DFT results

Formula  Space group  Functional  Result
La2ScPd3Ge4  P-4m2, #115  r2SCAN  unscreened free-electron (Drude) plasma energy 3.47 eV; minimum unscreened plasma energy over polarizations 1.62 eV; lowest plasmon energy 13.73 eV; percentage of solar radiation absorbed by an opaque slab 46 %; visible light transmittance of a 10 nm film 30 %; width of the hyperbolic frequency range 0.00 eV
Sn2BiSb2  R-3m, #166  r2SCAN+rVV10  unscreened free-electron (Drude) plasma energy 7.96 eV; minimum unscreened plasma energy over polarizations 7.61 eV; lowest plasmon energy 14.58 eV; quasi-static Q_LSPR (−ε1/ε2) at 633 nm 3.0; percentage of solar radiation absorbed by an opaque slab 10 %; visible light transmittance of a 10 nm film 18 %
Ca4PdZn3  Pmm2, #25  r2SCAN  unscreened free-electron (Drude) plasma energy 4.03 eV; minimum unscreened plasma energy over polarizations 3.08 eV; lowest plasmon energy 10.52 eV; quasi-static Q_LSPR (−ε1/ε2) at 633 nm 1.1; percentage of solar radiation absorbed by an opaque slab 29 %; visible light transmittance of a 10 nm film 43 %
Sr2RhZn  Amm2  r2SCAN  unscreened free-electron (Drude) plasma energy 3.46 eV; minimum unscreened plasma energy over polarizations 2.49 eV; lowest plasmon energy 6.44 eV; quasi-static Q_LSPR (−ε1/ε2) at 633 nm 0.12; percentage of solar radiation absorbed by an opaque slab 46 %; visible light transmittance of a 10 nm film 34 %
Sc6Ni5Sn  Cmmm, #65  r2SCAN  unscreened free-electron (Drude) plasma energy 4.32 eV; minimum unscreened plasma energy over polarizations 4.03 eV; lowest plasmon energy 13.74 eV; percentage of solar radiation absorbed by an opaque slab 44 %; visible light transmittance of a 10 nm film 39 %; width of the hyperbolic frequency range 0.00 eV
Cu4Au3Ga4  P1, #1  r2SCAN  unscreened free-electron (Drude) plasma energy 6.04 eV; minimum unscreened plasma energy over polarizations 5.23 eV; lowest plasmon energy 13.46 eV; quasi-static Q_LSPR (−ε1/ε2) at 633 nm 1.8; percentage of solar radiation absorbed by an opaque slab 22 %; visible light transmittance of a 10 nm film 30 %
HfZrSi2  Pmn21  r2SCAN  unscreened free-electron (Drude) plasma energy 2.88 eV; lowest plasmon energy 18.43 eV; percentage of solar radiation absorbed by an opaque slab 45 %; visible light transmittance of a 10 nm film 27 %; width of the hyperbolic frequency range 0.00 eV; average interband dielectric loss factor ε″ over the 800–2500 nm band 40
La2Pt3AuZn4  P-4m2, #115  r2SCAN  unscreened free-electron (Drude) plasma energy 4.71 eV; minimum unscreened plasma energy over polarizations 3.66 eV; lowest plasmon energy 10.89 eV; quasi-static Q_LSPR (−ε1/ε2) at 633 nm 0.60; percentage of solar radiation absorbed by an opaque slab 36 %; visible light transmittance of a 10 nm film 36 %
ZrMo5  C2/m, #12  r2SCAN  unscreened free-electron (Drude) plasma energy 6.59 eV; minimum unscreened plasma energy over polarizations 5.82 eV; lowest plasmon energy 11.11 eV; quasi-static Q_LSPR (−ε1/ε2) at 633 nm 0.06; percentage of solar radiation absorbed by an opaque slab 33 %; visible light transmittance of a 10 nm film 14 %
Hf3V4P4  Immm, #71  r2SCAN  unscreened free-electron (Drude) plasma energy 2.47 eV; minimum unscreened plasma energy over polarizations 2.26 eV; lowest plasmon energy 20.55 eV; percentage of solar radiation absorbed by an opaque slab 43 %; visible light transmittance of a 10 nm film 21 %; width of the hyperbolic frequency range 0.00 eV
YSc2Pd4In  R-3m  r2SCAN  unscreened free-electron (Drude) plasma energy 4.20 eV; minimum unscreened plasma energy over polarizations 4.05 eV; lowest plasmon energy 11.62 eV; quasi-static Q_LSPR (−ε1/ε2) at 633 nm 0.48; percentage of solar radiation absorbed by an opaque slab 40 %; visible light transmittance of a 10 nm film 48 %
ScTaC  Pmmn, #59  r2SCAN  unscreened free-electron (Drude) plasma energy 3.47 eV; minimum unscreened plasma energy over polarizations 1.73 eV; lowest plasmon energy 18.25 eV; quasi-static Q_LSPR (−ε1/ε2) at 633 nm 0.14; percentage of solar radiation absorbed by an opaque slab 47 %; visible light transmittance of a 10 nm film 36 %
Zr3Cu4Si2  P-62m, #189  r2SCAN  unscreened free-electron (Drude) plasma energy 2.12 eV; minimum unscreened plasma energy over polarizations 2.01 eV; lowest plasmon energy 16.36 eV; percentage of solar radiation absorbed by an opaque slab 47 %; visible light transmittance of a 10 nm film 19 %; width of the hyperbolic frequency range 0.00 eV
WFeRh2  I4/mmm, #139  r2SCAN  unscreened free-electron (Drude) plasma energy 5.82 eV; minimum unscreened plasma energy over polarizations 5.69 eV; percentage of solar radiation absorbed by an opaque slab 39 %; visible light transmittance of a 10 nm film 11 %; width of the hyperbolic frequency range 0.00 eV; average interband dielectric loss factor ε″ over the 800–2500 nm band 26
NiPd2Se6  C2/m  r2SCAN+rVV10  unscreened free-electron (Drude) plasma energy 2.34 eV; minimum unscreened plasma energy over polarizations 2.23 eV; lowest plasmon energy 19.82 eV; percentage of solar radiation absorbed by an opaque slab 47 %; visible light transmittance of a 10 nm film 20 %; width of the hyperbolic frequency range 0.00 eV
L12 TiIr3  Pm-3m  r2SCAN  unscreened free-electron (Drude) plasma energy 6.04 eV; percentage of solar radiation absorbed by an opaque slab 37 %; visible light transmittance of a 10 nm film 9 %; average interband dielectric loss factor ε″ over the 800–2500 nm band 32